First-principles data

[HSE06 hybrid DFT] H_i close to the Ge(001)–GeO2 boundary, 5.0 Å into the amorphous GeO2 from interface 1, bonded to 1 O at charge +1, bonded to 1 O at charge -1 (remark: one site in one model; a metastable level; includes a wider rearrangement of the stack; the H stays a proton, with its electrons on the stack's own atoms; not converged with the cell's size; this method missed its lab check): E(0/-1) − EV, with EV of Ge = 0.40 eV, (0/-1) charge transition level below the CBM of Ge = 0.26 eV, ε(0/-1) − E_VBM, a-GeO2 = 3.81 eV, (0/-1) charge transition level below the CBM of amorphous GeO2 = 1.38 eV